First-principles data

According to DFT (r2SCAN), antipolar orthorhombic Hf0.5Zr0.5O2 (Pbca) with 3.12 cat.% La, 3.12 cat.% Gd and charge-compensating oxygen vacancies (1.56% of O sites) (stress-free, one quasi-random Hf15Zr15LaGdO63 cell) (remark: not checked against measurements) has an energy relative to the polar Pca21 phase of -11.4 meV per formula unit. At the RPBE ΔSCF on r2SCAN+rVV10 geometries level, a Cl atom (in BCl2; bonded to B) of the adsorbed product of the step BCl3 → BCl2* + Cl* on Cu(111) (clean surface) (coverage 1.14 per nm²) (remark: not checked against measurements; the product may have lower forms) shows a core-level Cl 2p3/2 binding-energy shift (relative to Cl bonded to B in gaseous BCl3, after adding the adsorbate-free surface's work function) of -3.15 eV. At the HSE06 on r2SCAN geometries level, an O atom (bonded to 1 In and 2 Ga; 3.16 Å from the defect) at interstitial H (charge +1; as a hydroxyl; nearest metals Ga at 2.4 Å, Ga at 2.5 Å, Ga at 2.9 Å, In at 3.0 Å and Ga at 3.1 Å) in amorphous In-Ga oxide (In:Ga = 1:5) (remark: such values missed their lab check; a learned potential made the glass; includes a lasting rearrangement of the glass) shows a quadrupole coupling C_Q of ¹⁷O of 4.91 MHz. According to binary-encounter-Bethe (BEB) theory on G0W0 levels//ωB97X-D3(BJ), gaseous AlMe2(OPh) (name: dimethyl(phenoxo)aluminium) (remark: this method missed its lab check) has a peak total electron-impact ionization cross section of 25.2 Å². According to ωB97M-V/C-PCM//B3LYP-D4, the aqueous cleavage of the Si-N bond of SiF3-N(SiH3)2 (a cluster model of silicon nitride) by acetic acid (3 further explicit waters, etchant at 1 mol/L, an alternative to the lowest path found, associative path) (remark: this method missed its lab check; rough, as a constrained structure stands in for a saddle; ωB97M-V's Si-N barriers are far below those from measured etch rates) has a Gibbs energy barrier at 25 °C (largest rise from the reactants or any minimum reached first) of 55.7 kJ/mol. According to LAK with a full core hole on r2SCAN geometries, an O atom (neighbours Ga at 1.89 Å (which has 5 O), Ga at 2.00 Å (5 O), In at 2.18 Å (7 O), In at 2.29 Å (6 O)) in amorphous ternary oxide containing indium and gallium in a mole ratio of 1 to 1 (defect-free, quenched sample 8, 1 eV broadening, energy scale calibrated to ZnO's measured peak) (remark: not checked against measurements; a learned potential made the glass) has a peak cross-section of the O K-edge absorption (1st of 3 peaks) of 1.07 Mb, a peak cross-section of the O K-edge absorption (2nd of 3 peaks) of 0.93 Mb and a peak cross-section of the O K-edge absorption (3rd of 3 peaks) of 0.48 Mb. According to transition-state theory on RPBE//r2SCAN+rVV10, the reaction O-TaCl4* + AlHMe2 → O-TaHCl3* + AlMe2Cl (ligand swap with a co-reactant; following O-H* + TaCl5 → O-TaCl4* + HCl; the grafted Ta is bonded to one O and one OH of the surface) on α-cristobalite SiO2(101) with 4.9 single Si-OH groups per nm² (1.63 nm² cell) (remark: not checked against measurements; the saddle may be that of another motion) has a log10 of the rate of crossing the barrier in s⁻¹ (from the gas at 1 Torr, per free site, 400 °C) of 1.2. According to r2SCAN+rVV10, a short-circuited Zr(0001)/wurtzite Al0.75Y0.25N(0001)/Zr(0001) capacitor (8 cation planes thick, ordered alloy with zigzag chains of the rarer cation, hcp Zr strained to fit the film, single domain, at the interface that the polarization points away from) (remark: not checked against measurements; an interface reacted) has an areal density of contacts from the film's N to the electrode's Zr of 48.3 per nm², a shortest length of contacts from the film's N to the electrode's Zr of 2.21 Å, a mean length of contacts from the film's N to the electrode's Zr of 2.32 Å, an areal density of contacts from the film's Al to the electrode's Zr of 24.2 per nm², a shortest length of contacts from the film's Al to the electrode's Zr of 2.83 Å and a mean length of contacts from the film's Al to the electrode's Zr of 2.91 Å.